DFT results

r2SCAN+rVV10 gives an unsupported 8-cation-layer HfO2 (210) slab cleaved from the antipolar Pbca phase (indexed on a 10.0 × 5.2 × 5.0 Å cell, with 3 H2O taken up on each face per 73 Å² cell) (remark: not checked against measurements) a mean bond length of surface oxygen with 3 cation neighbours of 2.09 angstrom, an avg. Bader charge of surface O (CN = 3) of -1.31 e, a mean metal–ligand bond length of surface OH species attached to 1 metal centre of 1.98 angstrom, an average Bader charge of surface OH bonded to 1 cation of -0.67 e, an average bond length of surface OH bridging 2 metal atoms of 2.17 angstrom and a mean Bader charge of surface μ_2-OH of -0.69 e. r2SCAN+rVV10 gives a freestanding Hf0.5Zr0.5O2 membrane with (100) faces and 8 cation layers, derived from the tetragonal P42/nmc polymorph (indexed on a 3.6 × 3.6 × 5.2 Å cell, Hf and Zr in alternate planes, with 3 × (O added as a peroxide) on each face per 37 Å² cell) (remark: not checked against measurements; it may have no barrier to the lower form; only metastable) a ⟨M–O⟩ bond length of 3-coordinated O at the higher-vacuum-level termination of 2.06 angstrom, an average Bader charge of 3-fold cation-coordinated oxygen at the higher-vacuum-level surface of -1.28 e, a mean bond length of peroxide O bound to 1 cation (at the face with the higher vacuum level) of 2.03 Å, a mean Bader charge of peroxide O bound to 1 cation (at the face with the higher vacuum level) of -0.54 e, a mean bond length of peroxide O bound to 2 cations (at the face with the higher vacuum level) of 2.17 Å and a mean Bader charge of peroxide O bound to 2 cations (at the face with the higher vacuum level) of -0.74 e. r2SCAN+rVV10 predicts that a substrate-free ultrathin film of anatase-type TiO2 (parent space group I41/amd, (100) orientation, 8 cation layers) (2×1 cell, with 4 NH3 taken up on each face per 72 Å² cell) (remark: not checked against measurements) has a mean bond length of surface oxygen with 3 cation neighbours of 1.98 angstrom, an avg. Bader charge of surface O (CN = 3) of -1.21 e, a mean metal–ligand bond length of surface OH species attached to 1 metal centre of 2.01 angstrom and an average Bader charge of surface OH bonded to 1 cation of -0.69 e.